[r²SCAN+rVV10] polar Pca2₁ Hf0.5Zr0.5O2 containing La on 6.25% of cation sites together with compensating O-site vacancies on 1.56% of O sites, (111) film at +2% biaxial strain, one quasi-random Hf15Zr15La2O63 cell, single domain, axis 1 the long one and 3 along the polarization as counted from fluorite (remark: not checked against measurements): effective d33 of a film clamped by its substrate, along the film normal = -2.16 pm/V
[DFT-r2SCAN] Pca2₁ ZrO2, (101) film at +1% biaxial strain, single domain, axis 1 the long one and 3 along the polarization as counted from fluorite (remark: not checked against measurements): effective d33 of a film clamped by its substrate, along the film normal = -3.80 pm/V